Computed values

- bare β-Si₃N₄ (0001) surface, Si atom (bonded to 2 C and 2 N, and to N of the surface) of intact adsorbed SiMe2(NMe2)2, coverage = 0.67/nm2: r2SCAN ΔSCF on r2SCAN+rVV10 geometries (remark: its lab check passed, but had no case like this; the surface is metastable, as it has a lower form; at best metastable, as a reacted form is lower) core-level Si 2p3/2 binding energy (from the vacuum level of the adsorbate-free surface, calibrated to one measured line) 107.79 eV, core-level Si 2p3/2 binding-energy shift (relative to the substrate's own line) 0.98 eV, initial-state part of the Si 2p3/2 shift (relative to the substrate's own line) 1.00 eV, final-state (screening) part of the Si 2p3/2 shift (relative to the substrate's own line) -0.02 eV